Q: What does transition-state theory on rev-vdW-DF2//r2SCAN+rVV10 (no better than guessing on published processes) give for the initial uptake of isopropoxodimethylaluminium after the inhibitor (dimethylamino)trimethylsilane (100 Pa; a layer with a one-molecule gap in each cell wherever it stays) on bare Cu(111) vs. a-SiO2 (4.1 OH/nm²) (10 Pa precursor partial pressure) (remark: this method missed its lab check on sticking probabilities; first steps on ideal surfaces, not a film's selectivity; one patch of a glass that a learned potential made; the reference surface relaxed to a lower form; the slab has a lower form; this approach missed its lab check on selectivity; uptake on Cu(111) may be too high; uptake on SiO2 is rough)?
A: The log10 of the uptake rate ratio of Cu(111) to SiO2 at 150 °C is 1.0.